Simulation summary

According to HSE06 ΔSCF on r2SCAN+rVV10 geometries, a surface O atom (bonded to Si, and to Y of the adsorbate; accepting an H bond from O; 0.3 Å below the adsorbate-free surface's top heavy atom) beside the adsorbed product of the step O-H* + YCp3 → O-Y(C5H5)2* + CpH on (101) surface of α-cristobalite SiO2 with a single-silanol density of 4.9 nm⁻² (coverage 0.61 per nm²) (remark: its lab check passed, but had no case like this; the product may have lower forms) has an O 1s BE (vs. E_vac of the adsorbate-free surface, one-point calibration to experiment) of 535.76 eV and an O 1s BE shift from the substrate signal of -2.19 eV.